First-principles data

RPBE gives a neutral lithium-site vacancy in sodium lithium niobium oxide NaLiNb2O6 [No. 146] (40-atom cell, from the pure elements) (remark: doubtful: it includes the strain energy of another functional's geometry) an E_form of 4.73 eV.

PBE gives the (100) surface of Sr2TiSnO6 [P4/mbm] (8.5 Å film) a VBM depth below vacuum of 6.07 eV.

r²SCAN gives the (001) facet of rock-salt silver(I) chloride [No. 225] (10.9 Å film) a surface energy of 0.22 J/m².

LDA gives the (11-20) facet of gallium aluminum nitride GaAlN2 [No. 156] (7.9 Å film) a VBM depth below vacuum of 6.01 eV.